Calculated properties

According to r²SCAN+rVV10, a substrate-free HfO₂ film 5 cation layers thick, cut parallel to the (010) plane of the monoclinic P21/c crystal (adsorbate-free) (remark: not checked against measurements; it may have no barrier to the lower form; only metastable) has an effective co-ordination number of cation layer 1, counting inwards from the face whose vacuum level is higher of 5.3, an effective co-ordination number of cation layer 2, counting inwards from the face whose vacuum level is higher of 6.5, an effective co-ordination number of cation layer 3, counting inwards from the face whose vacuum level is higher of 6.6, an effective co-ordination number of cation layer 4, counting inwards from the face whose vacuum level is higher of 6.7 and an effective co-ordination number of cation layer 5, counting inwards from the face whose vacuum level is higher of 4.7. According to r²SCAN+rVV10, a free-standing (010) slab of polar orthorhombic (Pca21) Hf₀.₅Zr₀.₅O₂ with 8 cation layers (polar axis c, Hf and Zr in alternate planes, in-plane lattice relaxed, with areas as cut, bare) (remark: not checked against measurements) has an effective coordination number in cation layer 1 from the surface, averaged over both faces of 5.4, an effective coordination number in cation layer 2 from the surface, averaged over both faces of 6.8, an effective coordination number in cation layer 3 from the surface, averaged over both faces of 6.8 and an effective coordination number in cation layer 4 from the surface, averaged over both faces of 6.8. According to r²SCAN+rVV10, an unsupported 2-cation-layer ZrO₂ (010) slab cleaved from the centrosymmetric orthorhombic Pbcn phase (clean slab, indexed to a 5.0 × 5.6 × 5.2 Å bulk cell) (remark: not checked against measurements; the Pbcn crystal isn't quite a minimum; the film left that phase as it relaxed, and what it became depends on the search) has an effective coordination number in cation layer 1 from the surface, averaged over both faces of 4.5. At the r²SCAN+rVV10 level, an unsupported (001) thin film of β-phase (C2/m) Ga₂O₃ with a thickness of 8 cation layers (clean slab, indexed to a 12.2 × 3.0 × 5.8 Å bulk cell) (remark: not checked against measurements) shows an effective coordination number in cation layer 1 from the surface, averaged over both faces of 4.1, an effective coordination number in cation layer 2 from the surface, averaged over both faces of 4.9, an effective coordination number in cation layer 3 from the surface, averaged over both faces of 4.9 and an effective coordination number in cation layer 4 from the surface, averaged over both faces of 4.9. According to r²SCAN+rVV10, a free-standing (110) film of 12 cation layers cut from zinc blende (F-43m) AlN (clean slab, indexed to a 4.4 × 4.4 × 4.4 Å bulk cell) (remark: not checked against measurements) has an effective coordination number in cation layer 1 from the surface, averaged over both faces of 3.0, an effective coordination number in cation layer 2 from the surface, averaged over both faces of 4.0, an effective coordination number in cation layer 3 from the surface, averaged over both faces of 4.0, an effective coordination number in cation layer 4 from the surface, averaged over both faces of 4.0, an effective coordination number in cation layer 5 from the surface, averaged over both faces of 4.0 and an effective coordination number in cation layer 6 from the surface, averaged over both faces of 4.0. At the r²SCAN+rVV10 level, an unsupported (210) thin film of brookite-phase TiO₂ with 5 cation layers (clean slab, indexed to a 9.2 × 5.4 × 5.1 Å bulk cell) (remark: not checked against measurements) shows an effective coordination number in cation layer 1 from the surface, averaged over both faces of 5.1, an effective coordination number in cation layer 2 from the surface, averaged over both faces of 5.8 and an effective coordination number in cation layer 3 from the surface, averaged over both faces of 5.9. At the r²SCAN+rVV10 level, a free-standing (11-20) film of 5 cation layers cut from hexagonal (P-3m1) La2O3 (clean slab, indexed to a 3.9 × 3.9 × 6.1 Å bulk cell) (remark: not checked against measurements) shows an effective coordination number in cation layer 1 from the surface, averaged over both faces of 4.1, an effective coordination number in cation layer 2 from the surface, averaged over both faces of 6.3 and an effective coordination number in cation layer 3 from the surface, averaged over both faces of 6.1. At the r²SCAN+rVV10 level, an unsupported (101̄0) slab of corundum-type α-Al₂O₃ (space group R3̄c) containing 12 cation layers (Miller indices referred to a 4.8 × 4.8 × 13.0 Å cell, 6 HF adsorbed per 62 Å² surface cell on each side) (remark: not checked against measurements) shows an effective coordination number in cation layer 1 from the surface, averaged over both faces of 5.4, an effective coordination number in cation layer 2 from the surface, averaged over both faces of 5.8, an effective coordination number in cation layer 3 from the surface, averaged over both faces of 5.8, an effective coordination number in cation layer 4 from the surface, averaged over both faces of 5.8, an effective coordination number in cation layer 5 from the surface, averaged over both faces of 5.8 and an effective coordination number in cation layer 6 from the surface, averaged over both faces of 5.8. According to r²SCAN+rVV10, a free-standing (101) film of 6 cation layers cut from rutile (P42/mnm) GeO2 (at +2% biaxial strain, bare) (remark: not checked against measurements) has an effective coordination number in cation layer 1 from the surface, averaged over both faces of 4.7, an effective coordination number in cation layer 2 from the surface, averaged over both faces of 5.9 and an effective coordination number in cation layer 3 from the surface, averaged over both faces of 5.9. According to r²SCAN+rVV10, a free-standing rock-salt (Fm-3m) MgO(100) slab with 4 cation layers (adsorbate-free) (remark: not checked against measurements) has an effective coordination number in cation layer 1 from the surface, averaged over both faces of 5.0 and an effective coordination number in cation layer 2 from the surface, averaged over both faces of 6.0.